At the DFT-r2SCAN level, Li₃BiBr₆ (R3, No. 146) shows a volume of 26.7 Å³/atom.